Simulation summary

Within r²SCAN+rVV10, orthorhombic Mg3MnTe4 in Amm2 is found to have a calculated VBM–CBM gap of 2.57 eV. Within r²SCAN+U+rVV10, double perovskite Ba2MnMoO6 is found to have an E_f of -2.68 eV per atom. Within DFT (PBE), rhombohedral CoMnO3 in R-3 is found to have a V/N of 9.6 Å3/atom. Within an optimally tuned hybrid (PBE-based, with a spin-orbit correction), Ca4SeS3 in I-43m is found to have a calculated optimally tuned hybrid-functional separation between the lowest direct gap and the fundamental gap of 0.00 eV.